Formula & System & Theory & Remark & Result \\
\hline
Ge (germanium) & substitutional Mo, Δμ$_i$ = 0 for all elements, relative to the elemental phases & r2SCAN with HSE06 band edges & an unsure finite-size correction; not checked against measurements & defect formation energy E^f for a mid-gap Fermi level 2.58 eV; q minimizing the formation energy E$_f$(q) at E$_F$ = E$_g$/2 above the VBM 0.00 e \\
bare a-InGaZnO$_4$ & surface Zn atom (bonded to 3 O, and to C of the adsorbate; 1.6 Å below the adsorbate-free surface's top heavy atom) beside intact adsorbed InEt3, θ = 0.86 nm⁻² & r2SCAN on r2SCAN+rVV10 geometries & one small patch, and a learned potential made the glass; at best metastable, as a reacted form is lower & ground-state Bader charge of Zn 1.24 e; atoms-in-molecules (AIM) charge on Zn with the core vacancy present and its charge counted 1.75 e \\
reaction CO* → C* + O* on Si-terminated Mo$_5$Si$_3$(110) & - & RPBE//rev-vdW-DF2 & the surface itself rearranges; a much lower path may exist & forward barrier E$_a$,fwd, referenced to the adsorbed reactant 2.54 eV; E$_{TS}$ − E(gas-phase reactant) 1.31 eV \\
gaseous LaH(OMe)2 & name: hydridodimethoxolanthanum & binary-encounter-Bethe (BEB) theory on Hartree-Fock orbitals with an ωB97M-V threshold & not checked against measurements; Hartree-Fock's electronic state may differ from DFT's & total electron-impact ionization cross section Q$_{ion}$(70 eV) 14.7 Å²; total electron-impact ionization cross section Q$_{ion}$(100 eV) 14.4 Å²; total electron-impact ionization cross section Q$_{ion}$(200 eV) 11.6 Å²; total electron-impact ionization cross section Q$_{ion}$(500 eV) 6.89 Å²; total electron-impact ionization cross section Q$_{ion}$(1000 eV) 4.19 Å² \\